Computed values

According to MACE-MPA-0 (machine-learned potential), ordered Co₃Al₁.₅Ga₂.₅ (No. 6) has a volume of 13.1 Å³/atom.

At the PET-OMat-S+D3(BJ) (machine-learned potential) level, CuAgIn4As2Te4 (C222) shows a volume of 30.5 Å³/atom.

At the r²SCAN level, In₂Ir₂Ca (No. 69) shows a volume of 21.7 Å³/atom.

At the r²SCAN level, In₃CuPt₂La₃ (No. 189) shows a volume of 23.8 Å³/atom.